At the PET-OMat-S (machine-learned potential) level, trigonal La3 Sb2 Te1 in No. 164 shows a K_0 of 52 GPa.